Computed values

a-Al2O3 on a-InGaZn4O7, O atom (bonded to 2 Al at 1.77 to 1.82 Å and 1 In at 2.32 Å; bonded to the added In; 1.8 Å into the amorphous Al2O3 from the interface) at In on Al's site (charge 0; 2.1 Å into the amorphous Al2O3 from the interface) in a stack / r²SCAN ΔSCF on HSE06 geometries (remark: atoms' shifts narrowly missed their lab check; one small model of the interface) / O 1s binding energy shift relative to the average inside the defect-free amorphous Al2O3 0.00 eV
Mo(N(CH3)2)2 adsorbed on Mo/Si-terminated tetragonal MoSi2(110) / RPBE//rev-vdW-DF2 (remark: the same calculation in rev-vdW-DF2 missed its lab check) / formation energy referenced to solid Mo and gas-phase CH4, NH3 and H2 4.82 eV
amorphous gallium zinc oxide with an atomic Ga:Zn ratio of 1:1, Ga atom (bonded to 4 O at 1.82 to 1.89 Å), defect-free, quenched sample 8 / LAK on r²SCAN geometries (remark: such values missed their lab check; a learned potential made the glass) / ⁷¹Ga quadrupolar coupling constant C_Q 18.7 MHz
a-In–Ga–Zn–O with cation ratio In:Ga:Zn = 3:2:1, O atom (bonded to 3 In; 2.99 Å from the defect) at an O vacancy (charge +2; the missing O was bonded to 4 In; nearest metals In at 2.3 Å, In at 2.4 Å, In at 2.6 Å, In at 2.7 Å and Ga at 3.3 Å) / LAK on r²SCAN geometries (remark: such values missed their lab check; a learned potential made the glass; the structure isn't a minimum in HSE06) / ¹⁷O NMR quadrupolar coupling parameter C_Q 4.66 MHz
breaking of the Si–O bond in the SiO2 model compound SiF3-OSiH3 by ethanoic acid under aqueous conditions, 3 further explicit waters, etchant at 1 mol/L, associative path / ωB97M-V/C-PCM//B3LYP-D4 (remark: this method missed its lab check) / ΔG(separated reactants → adduct IM3) at 25 °C 40.0 kJ/mol / ΔG‡ of TS4 (Si–O bond scission) measured from the separated reactants at 25 °C 57.0 kJ/mol / G(product complex) − G(separated reactants) at 25 °C 41.0 kJ/mol
Ru at the Σ9 symmetric tilt GB in bcc W with boundary plane (114) and tilt axis [1-10], substituting for W, 4.69 solute atoms per nm² / PBEsol + Landauer transport (remark: the same calculation in r2SCAN missed its lab check on pure metals' clean boundaries; the functionals differ widely on the added resistance; may not be converged) / additional specific resistance due to the solute 0.020 fΩ m² / area-normalized resistance 1.24 fΩ m² / mean probability of electron backscattering at the interface 54.2 % / Landauer–Büttiker conductance per unit area 0.4358 ×10¹⁵ S/m²
rutile TiO2, (001) film at 0% biaxial strain, space group I212121, the ideal rutile cell's axes a ≤ b / PBEsol (remark: the same calculation in r2SCAN+rVV10 missed its lab check; its symmetry isn't settled; r2SCAN+rVV10 missed a lab check of how strain shifts anatase's soft mode; undoped rutile TiO2 comes out much too soft) / proportion of the ionic dielectric response along a arising from the soft phonon 0.93 / Δε_soft/ε_ion along b 0.93
ZrSi2 (space group Cmcm, #63), cleavage on the (101) plane, C49 structure, axes c < a < b, a cut that shares one atomic plane's atoms between the two sides, with Si outermost on one side and Zr and Si on the other / r²SCAN (remark: this cut was chosen for its relaxed work, and a flat one may break fewer bonds) / rigid decohesion energy at an opening of 1.05 Å 2.164 J/m² / rigid decohesion energy at an opening of 1.4 Å 2.719 J/m² / rigid decohesion energy at an opening of 1.9 Å 3.229 J/m² / rigid decohesion energy at an opening of 2.6 Å 3.608 J/m² / rigid decohesion energy at an opening of 3.6 Å 3.818 J/m² / unrelaxed cleavage energy at full separation 3.910 J/m²
MgZnSe2 (space group P-4m2, #115), Pd at the Mg position, an ordered alloy / r²SCAN+rVV10 with HSE06 band edges (remark: such peaks were too low in GaN) / vertical emission energy for radiative hole capture by the -1 state 1.47 eV
Bi at an Ru site in a-Ru50Ti50, mean over sites / r²SCAN (remark: not checked against measurements; a learned potential made the glass; sites were chosen for an easy hop of the host's atom) / binding energy to a neighboring Ru vacancy (positive = attractive) 0.67 eV
reaction Sc(MeCp)3(g) + SiH2Cl2(g) → ScSi(s) + 3 cyclo[C(CH2)CHCHCHCH](g) + 3/2 H2(g) + 2 HCl(g) / rev-vdW-DF2 (remark: this method missed its lab check, putting depositions too far uphill) / electronic energy of reaction 6.98 eV / Gibbs reaction energy at 200 °C, all gases at 1 bar each 3.45 eV / Gibbs reaction energy at 300 °C, all gases at 1 bar each 2.83 eV / Gibbs reaction energy at 400 °C, all gases at 1 bar each 2.21 eV
BiSbTe3 (space group P2/m, #10), Mg interstitial, an ordered alloy / DD-RSH-CAM + a hydrogenic model with r²SCAN's band mass (remark: an unsure finite-size correction; a lower state may be missing; spin-orbit coupling matters here, and is left out; this method missed its lab check) / ε(+2/+1) − Ev 0.47 eV / Ec − ε(+2/+1) 0.00 eV / ε(+1/0) − Ev 0.47 eV / Ec − ε(+1/0) 0.00 eV
amorphous indium zinc oxide with an atomic In:Zn ratio of 1:2, Zn atom (bonded to 4 O; 3.98 Å from the defect) at an O vacancy (charge +2; the missing O was bonded to 1 In and 3 Zn; nearest metals Zn at 2.0 Å, Zn at 2.1 Å, Zn at 2.5 Å, In at 2.8 Å and In at 2.9 Å) / HSE06 on r²SCAN geometries (remark: such values missed their lab check; a learned potential made the glass; includes a lasting rearrangement of the glass) / ⁶⁷Zn C_Q 25.3 MHz
the reaction Ru(acac)2(CO)2* → Ru(acac)(CO)2* + acac* on Al-terminated RuAl(100), acac: acetylacetonate / harmonic transition-state theory on r²SCAN+rVV10//rev-vdW-DF2 (remark: the same calculation in rev-vdW-DF2 missed its lab check on barriers; the barrier may be far too high, as the path may not begin at the reactant's lowest pose) / log10 k_fwd (s⁻¹) at 200 °C 1.6 / log10 k_fwd (s⁻¹) at 300 °C 3.6 / log10 k_fwd (s⁻¹) at 400 °C 5.0
F-43m CdTe host with indium incorporated at 1.56% of the cadmium lattice positions (2.3×10²⁰ cm⁻³), periodic array of neutral dopants, at the undoped r2SCAN+rVV10 lattice, no spin-orbit coupling / TASK on r²SCAN geometries (remark: not checked against measurements; its carriers are neither clearly free nor bound; the conduction band edge is ill-defined) / shift of the lowest majority-spin component of the split CBM relative to the undoped CBM -0.231 eV / spectral weight of the lowest-energy component of the split conduction band edge Ec for majority-spin electrons 56 % / doping-induced shift of the second-lowest sublevel of the split conduction band edge (majority spin) 0.211 eV / SW of the second-lowest conduction-band-edge sublevel, majority spin 42 %
a regular Ge-Ge bond with added NH near the interface of nitrided GeO2 on Ge(001), 1.1 Å into the Ge from interface 2 / r²SCAN (remark: one site in one model; its rebonding leaves an atom further out short of a bond; a lower structure may be missing; a nearby site is lower; a lower state of another sort isn't counted; not checked against measurements) / binding energy of NH at the defect relative to a free NH radical (positive if bound), same charge +1 before and after 3.87 eV